{"compound": "Cs2HgCd2Te4(1 1 2)", "space_group": "Ibam, no. 72", "method": "r²SCAN+rVV10", "surface energy per unit area [J m-2]": 0.34}
{"compound": "Mg2Al2Si6C7O3(10-10)", "space_group": "P-3m1, no. 164", "method": "r²SCAN+rVV10", "surface energy per unit area [J m-2]": 3.03}
{"compound": "Ta4FeSiB2(1 1 2)", "space_group": "I4/mcm, no. 140", "method": "DFT-r2SCAN", "surface energy per unit area [J m-2]": 3.24}
{"compound": "SmPt2Ge(1 1 0)", "space_group": "Pnma, no. 62", "method": "DFT (LDA)", "surface energy per unit area [J m-2]": 1.43}
{"compound": "Li2BaSrSb2(0001)", "space_group": "P-3m1, no. 164", "method": "DFT-r2SCAN", "surface energy per unit area [J m-2]": 0.70}
{"compound": "SrRu2Ge2", "space_group": "I4/mmm", "system": "(001) surface", "method": "DFT-r2SCAN", "surface energy per unit area [J m-2]": 1.02}
{"compound": "La5Y3O12(0 3 1)", "space_group": "P1, no. 1", "method": "DFT-r2SCAN", "surface energy per unit area [J m-2]": 1.05}
{"compound": "ZrTaVCo3Sn2Bi(3 1 0)", "space_group": "Cm, no. 8", "system": "treated as non-magnetic", "method": "DFT-r2SCAN", "remark": "may be polar", "surface energy per unit area [J m-2]": 2.09}
{"compound": "Na3IrAu2Sn3(10-11)", "space_group": "P-62m, no. 189", "method": "DFT-r2SCAN", "surface energy per unit area [J m-2]": 0.67}
{"compound": "trinickel boride(2 1 0)", "space_group": "Pnma, no. 62", "system": "treated as non-magnetic", "method": "DFT-r2SCAN", "surface energy per unit area [J m-2]": 2.82}
{"compound": "Zr3Si2", "space_group": "P4/mbm", "system": "(100) surface", "method": "DFT-r2SCAN", "surface energy per unit area [J m-2]": 2.17}
{"compound": "BN", "space_group": "P3m1", "system": "(11-21) surface", "method": "r²SCAN+rVV10", "remark": "may be polar", "surface energy per unit area [J m-2]": 3.57}
{"compound": "AgBi2O2(PO4)", "space_group": "P2_1, no. 4", "system": "(1 0 0) facet", "method": "r²SCAN+rVV10", "surface energy per unit area [J m-2]": 0.68}
{"compound": "Ge2TeBr2(01-18)", "space_group": "R-3m, no. 166", "method": "r²SCAN+rVV10", "surface energy per unit area [J m-2]": 0.19}
{"compound": "ScFeB2(1 0 1)", "space_group": "Pnma, no. 62", "method": "DFT-r2SCAN", "surface energy per unit area [J m-2]": 2.26}
{"compound": "PtP4F12(1 1 0)", "space_group": "I-43m, no. 217", "method": "r²SCAN+rVV10", "surface energy per unit area [J m-2]": 0.10}
{"compound": "Pd7PtIn2Al2(1 0 0)", "space_group": "Pmm2, no. 25", "method": "r²SCAN+rVV10", "surface energy per unit area [J m-2]": 1.80}
{"compound": "SrTi3O7(1 0 0)", "space_group": "P2_1/m, no. 11", "method": "DFT-r2SCAN", "surface energy per unit area [J m-2]": 0.92}
{"compound": "BiMnSbSeS3(0 2 3)", "space_group": "Cmc2_1, no. 36", "method": "r²SCAN+rVV10", "remark": "may be polar", "surface energy per unit area [J m-2]": 0.47}
{"compound": "Be8Ge8BiP15(1 0 0)", "space_group": "P1, no. 1", "method": "DFT-r2SCAN", "surface energy per unit area [J m-2]": 1.03}
{"compound": "Ca2Zr3O8(1 2 2)", "space_group": "P-1, no. 2", "method": "DFT-r2SCAN", "surface energy per unit area [J m-2]": 0.92}
{"compound": "InGa2S4(2 0 -1)", "space_group": "P1, no. 1", "method": "r²SCAN+rVV10", "remark": "perhaps lowered by a distortion", "surface energy per unit area [J m-2]": 0.54}
{"compound": "Ga5O6N(11-22)", "space_group": "P6_3mc, no. 186", "method": "r²SCAN+rVV10", "remark": "may be polar", "surface energy per unit area [J m-2]": 1.45}
{"compound": "Lu2Sc4WN8(0 0 1)", "space_group": "C2/m, no. 12", "method": "DFT (LDA)", "surface energy per unit area [J m-2]": 1.35}